Calculated properties

| Compound | Space group | Case | Theory | Remark | Result |
|---|---|---|---|---|---|
| Sr2FeWO6 | P21/c | O migration by the vacancy mechanism, charge: -2, path: the easiest | r2SCAN+U on a learned potential's paths | - | migration barrier Em 1.07 eV |
| C | Fd-3m | Al migration by the vacancy mechanism, diamond-cubic, on C's site, paired with a vacancy of C, charge -2, unpaired electrons: 1 | HSE06 | The r2SCAN search in the smaller supercell gave a path whose top lies 0.2 eV above this path's highest saddle in that same cell | three-dimensional migration energy 7.31 eV; energy at the top of the highest solute-atom jump 7.31 eV |
| zircon-type HfSiO4 | - | interstitial phosphorus diffusion, charge state -1 | CCSD(T) embedded in RPA+ | this method missed its lab check | activation energy for migration along [0 0 1] 0.96 eV |
| YF3 | - | Fe migration by the interstitial mechanism, orthorhombic, charge +3, unpaired electrons: 5 | HSE06 | this method missed its lab check | activation energy for migration along [0 1 0] 1.78 eV |
| Al2O3 | - | Ni migration by the interstitial mechanism, corundum, charge +2, unpaired electrons: 2 | HSE06 | By the program's test, r2SCAN's top is a crossing of two electronic states, and not a smooth saddle; this method missed its lab check | three-dimensional diffusion barrier 3.32 eV |
| bulk 2H-MoS2 | - | sulfur-vacancy-assisted migration of sulfur-site nitrogen, charge state +1 | RPA+ on HSE06's orbitals | In r2SCAN, at the highest saddle, a mostly empty level lies below the host's valence edge, so the defect may not quite hold this charge there; The program warned of gap_may_close; this method missed its lab check | hopping barrier within the (0 0 1) plane 3.20 eV |
| ordered ferroelectric Hf0.5Zr0.5O2 | - | interstitial helium diffusion, charge state 0 | r2SCAN | - | barrier to migration along the (0 1 0) plane 1.40 eV; activation barrier for 3D migration (upper bound) 1.84 eV |
| 4H-SiC | - | interstitial chlorine diffusion, charge state +1 | r2SCAN | this method missed its lab check | hopping barrier within the (0 0 1) plane 1.97 eV |
| Y2O3 | Ia-3 | Sb migration by the interstitial mechanism, bixbyite, charge +5 | r2SCAN | r2SCAN's barrier changed by -0.42 eV from the smaller supercell to the larger, so it may not be converged in the cell's size; In r2SCAN a form with the displaced host atom further from the guest, or the host further rearranged, lies up to 0.3 eV below the lowest compact form | three-dimensional migration energy 1.95 eV |
| zircon-type ZrSiO4 | - | interstitial nitrogen diffusion, charge state -3 | HSE06 | - | three-dimensional migration energy 1.68 eV |
| ordered Ga0.75Al0.25N | Cm, No. 8 | nitrogen vacancy (v_N) diffusion, ion charge: -3, path: the easiest | r2SCAN on a learned potential's paths | - | migration barrier Em 2.69 eV |
| diamond-cubic Ge | - | germanium vacancy (v_Ge) diffusion, path: the easiest | r2SCAN on a learned potential's paths | - | migration barrier Em 0.16 eV |
| HfO2 | P21/c | Al migration by the interstitial mechanism, monoclinic, charge +3 | r2SCAN | - | barrier to migration along the (1 0 0) plane 2.44 eV; activation barrier for 3D migration (upper bound) 2.80 eV |
| rutile GeO2 | - | interstitial phosphorus diffusion, charge state +3 | RPA+ on r2SCAN's orbitals | this method missed its lab check | three-dimensional diffusion barrier 3.06 eV |
| CaO | - | O migration by the vacancy mechanism, rock-salt, charge +2 | CCSD(T) embedded in RPA+ | not checked against measurements | migration energy for a single jump over the shortest distance (3.39 Å) 2.01 eV |
| ordered ZnGe0.5Si0.5N2 | I-4, No. 82 | zinc vacancy (v_Zn) diffusion, ion charge: 2, path: the easiest | HSE06 on a learned potential's paths | - | migration barrier Em 1.25 eV |
| ZrO2 | P21/c | Ge migration by the vacancy mechanism, monoclinic, on Zr's site, paired with a vacancy of Zr, charge -4 | HSE06 | - | migration barrier Em in the [0 0 1] direction 2.69 eV; energy at the top of the highest solute-atom jump 2.31 eV |
| CaAuSn | F-43m, No. 216 | calcium vacancy (v_Ca) diffusion, path: the easiest | r2SCAN on a learned potential's paths | - | migration barrier Em 1.52 eV |
| CaPtGe2 | Immm | Ca migration by the vacancy mechanism, path: the easiest | r2SCAN on a learned potential's paths | - | migration barrier Em 2.38 eV |
| Na2SeO3 | P2_1/c, No. 14 | interstitial sodium diffusion, ion charge: 1, path: the easiest | r2SCAN on a learned potential's paths | - | migration barrier Em 0.35 eV |
| BN | - | Mn migration by the interstitial mechanism, zinc-blende, charge +2, unpaired electrons: 1 | RPA+ on HSE06's orbitals | If the spin changes on the way, to 3 unpaired electrons, the barrier in r2SCAN could be as low as 2.72 eV; If the spin changes on the way, to 3 unpaired electrons, the barrier in HSE06 could be as low as 2.59 eV; In earlier runs, with structures that HSE06 relaxed itself, its barrier was 2.96 eV, so r2SCAN's may not suit this or the later methods; this method missed its lab check | three-dimensional diffusion barrier 2.82 eV |
| wurtzite ZnO | - | interstitial iron diffusion, charge state +2, unpaired electrons: 4 | r2SCAN | - | barrier to migration along the (0 0 1) plane 0.29 eV; activation barrier for 3D migration (upper bound) 0.50 eV |
| BaY2O4 | Pnma, No. 62 | barium vacancy (v_Ba) diffusion, ion charge: 2, path: the easiest | HSE06 on a learned potential's paths | - | migration barrier Em 0.72 eV |
| oP10-CrB4 | - | boron vacancy (v_B) diffusion, path: the easiest | r2SCAN on a learned potential's paths | - | migration barrier Em 1.28 eV |
| diamond-cubic Si | - | silicon-vacancy-assisted migration of silicon-site bismuth, charge state -1, unpaired electrons: 2 | HSE06 | If the spin changes on the way, to 0 unpaired electrons, the barrier in r2SCAN could be as low as 1.65 eV; If the spin changes on the way, to 0 unpaired electrons, the barrier in HSE06 could be as low as 1.52 eV | three-dimensional migration energy 1.90 eV |
| Ga2O3 | C2/m | Fe migration by the interstitial mechanism, β-phase, charge +2, unpaired electrons: 4 | HSE06 | - | migration barrier Em in the [0 1 0] direction 0.40 eV |
| LiF | - | Li migration by the vacancy mechanism, rock-salt, charge -1 | RPA+ on HSE06's orbitals | - | migration energy for a single jump over the shortest distance (2.82 Å) 0.68 eV |
| zinc-blende CdTe | - | interstitial hydrogen diffusion, charge state -1 | r2SCAN | - | three-dimensional migration energy 0.80 eV |
| rock-salt MgO | - | interstitial boron diffusion, charge state +3 | HSE06 | - | three-dimensional migration energy 2.61 eV |
| zinc-blende GaP | - | interstitial beryllium diffusion, charge state +2 | CCSD(T) embedded in RPA+ | - | three-dimensional diffusion barrier 0.96 eV |
| GaSb | - | Zr migration by the interstitial mechanism, zinc-blende, charge +1, unpaired electrons: 3 | RPA+ on HSE06's orbitals | If the spin changes on the way, to 1 unpaired electrons, the barrier in r2SCAN could be as low as 1.47 eV | three-dimensional diffusion barrier 1.95 eV |
| GaAs | - | Te migration by the vacancy mechanism, zinc-blende, on As's site, paired with a vacancy of As, charge +2 | RPA+ on HSE06's orbitals | The guest and the vacancy have formal charges of one sign, so they may repel, and be kept together only by the definition; The lowest form's or the saddle's largest moves, in the smaller cell and then in HSE06, add up to over 0.8 Å, so HSE06's value is less sure; this method missed its lab check | three-dimensional diffusion barrier 2.75 eV |